DFT results

At the r2SCAN+SOC level, the (001) surface of Sc3GeTe2 in Fddd (6.0 Å film) shows a WF of 3.70 eV.
At the DFT-PBEsol level, the cubic MoSrF6(110) surface in Fm-3m (9.2 Å film) shows a WF of 4.28 eV.
At the vdW-DF2 level, the orthorhombic Zn6AgPt5(010) surface in Cmmm (12.0 Å film) shows a WF of 5.13 eV.
According to HLE17, the tetragonal Ga2Rh2Sr(100) surface in P4/nmm (6.5 Å film) has a WF of 4.03 eV.
At the DFT-HSE06 level, the tetragonal TiZr2Si2(100) surface in P4/mbm (13.6 Å film) shows a WF of 3.41 eV.
According to SOGGA, a (100)-oriented film of PdMnYSi2 (about 8 Å thick) has a WF of 4.15 eV.
According to DFT-r2SCAN, the tetragonal RhCa2(101) surface in I4/mcm (9.2 Å film) has a WF of 2.87 eV.
According to DFT-PBEsol, the hexagonal AlTi4GeN2(11-20) surface in P-6m2 (6.0 Å film) has a WF of 3.57 eV.
At the r2SCAN+SOC level, the orthorhombic Mo2TaTi(110) surface in Cmcm (10.3 Å film) shows a WF of 4.09 eV.
At the DFT-r2SCAN level, the hexagonal CuNi5(11-20) surface in P-6m2 (4.9 Å film) shows a WF of 4.29 eV.
At the vdW-DF3-opt2 level, the tetragonal CrTa8(110) surface in I4/mmm (20.6 Å film) shows a WF of 4.95 eV.
At the MS0 level, the tetragonal Pb2Lu(100) surface in I4/mmm (7.7 Å film) shows a WF of 3.65 eV.
According to DFT-PBEsol, the tetragonal Al2Co3Mo(110) surface in P4/mmm (5.8 Å film) has a WF of 4.79 eV.
According to DFT-HSE06, the rhombohedral Sc2MgO(11-20) surface in R3m (8.0 Å film) has a WF of 3.28 eV.
According to DFT-r2SCAN, the (110) surface of RuRhCo in I4mm (9.3 Å film) (remark: doubtful) has a WF of 4.78 eV.
According to DFT-PBEsol, substitutional vanadium on the Mo site (site 3 of 3) in a sheet of Mo3W2S2Se8 (1 in 6) has a WF of 5.39 eV.
At the HISS level, the orthorhombic Ga2Zn2Au7(010) surface in Imm2 (18.5 Å film) shows a WF of 4.75 eV.
At the SOGGA level, a neutral vacant Zr site (Va_Zr) in a sheet of ZrCl (36-atom cell) (remark: doubtful) shows a WF of 4.46 eV.
At the DFT-PBEsol level, the (110) surface of Sc4FeZn3 in P4/mmm (4.5 Å film) shows a WF of 3.38 eV.
According to DFT-r2SCAN, the tetragonal NbTiSb(100) surface in I4mm (8.8 Å film) has a WF of 3.73 eV.
At the DFT-r2SCAN level, the hexagonal SnPd6Sb2(10-10) surface in P-62m (19.3 Å film) shows a WF of 4.62 eV.
At the DFT-r2SCAN level, the tetragonal ZnCo4Hf5(110) surface in P4/mmm (8.9 Å film) (remark: doubtful) shows a WF of 4.11 eV.
At the DFT-r2SCAN level, the tetragonal NiZrSi(001) surface in P4/nmm (19.0 Å film) shows a WF of 2.99 eV.
At the DFT-HSE06 level, the rhombohedral Al2PtSr(11-20) surface in R-3m (6.5 Å film) shows a WF of 3.74 eV.
According to DFT (LDA), the orthorhombic CuNiYLa(010) surface in Amm2 (7.5 Å film) has a WF of 3.25 eV.
According to DFT-r2SCAN, the tetragonal Mo3Nb2(110) surface in P4/mmm (6.7 Å film) has a WF of 4.63 eV.
According to DFT (LDA), the orthorhombic Al2NiRu2Nb(010) surface in Amm2 (8.4 Å film) has a WF of 4.87 eV.
At the r2SCAN+rVV10 level, the tetragonal Ni2YSb2(100) surface in P4/nmm (6.5 Å film) shows a WF of 4.24 eV.
According to HSE12s+SOC, the rhombohedral Bi2AsS(11-20) surface in R-3m (8.0 Å film) has a WF of 4.23 eV.
According to DFT-HSE06, the (001) surface of Nb2WMo8 in C2/m (13.6 Å film) has a WF of 3.56 eV.
According to DFT-PBEsol, the orthorhombic Au2PdMg8(001) surface in Immm (12.5 Å film) has a WF of 3.93 eV.
According to DFT-PBEsol, the tetragonal ZnAgY4(110) surface in P4/mmm (5.0 Å film) has a WF of 3.14 eV.